{"compound": "MgAl6O10", "space_group": "Cm", "method": "r2SCAN", "bulk over shear modulus": 1.86, "longitudinal sound speed [km/s]": 9.85, "transverse sound speed [km/s]": 5.51, "mean sound speed [km/s]": 6.14, "Debye temperature [K]": 868, "minimum lattice thermal conductivity [W/(m K)]": 2.6}